Calculated properties

[r2SCAN meta-GGA] Mg6Pd2Zn (P-3m1): lattice constant a = 4.625 Å, lattice constant c = 8.632 Å, density = 4.404 g/cm³, mean distance to the nearest neighbour = 2.717 Å, shortest distance between two atoms = 2.641 Å
[r2SCAN meta-GGA] Ge9Si7 (P3m1), As dopant on a Ge site (As_Ge) (site 6 of 9), 1 in every 27 substituted: lattice constant a = 3.931 Å, lattice constant c = 25.74 Å, mean distance from the doped site to its 4 nearest neighbours = 2.456 Å, change in volume per atom = 0.197 %
[DFT (PBEsol)] Cs2UO4 (I4/mmm): formation energy = -2.66 eV per atom [expt.: formation enthalpy -1927.1 kJ/mol (powder, 298.15 K, from sulphate cycle, solution calorimetry)]
[MS-B86bl] MoSTe (P-6m2), neutral S vacancy (V_S), supercell of 54 atoms (remark: doubtful): net spin moment of the cell = 0.258 μB, largest spin moment on one atom = 0.096 μB
[r2SCAN meta-GGA] MnPtCuAl, (110)-oriented slab, approx. thickness 11 Å, Cd instead of the outermost Al: density of states within about 0.2 eV of the Fermi level = 0.397 states/eV per atom, spin polarisation near the Fermi level = -18.51 %, largest spin moment on one atom = 4.220 μB
[SevenNet-0+D3(BJ) (machine-learned potential)] sodium copper trifluoride (NaCuF3) (Pnma), (0 0 1) facet, 10.7 Å thick film (remark: doubtful: the cells may differ in a second way, such as a distortion that only some of them made, so their differences needn't come from the stated change): surface energy = 0.51 J/m²
[PBEsol+DMFT] Ti3Cr2C2N3 (R-3m), neutral C vacancy (V_C), supercell of 40 atoms: largest lasting moment of a d shell in the paramagnet = 2.025 μB, largest instantaneous moment of a d shell = 2.596 μB
[TM] ytterbium(II) bromide (YbBr2) (Pbcn), (0 0 1) facet, 10.8 Å thick film (remark: 4f levels left out): ionization potential = 6.91 eV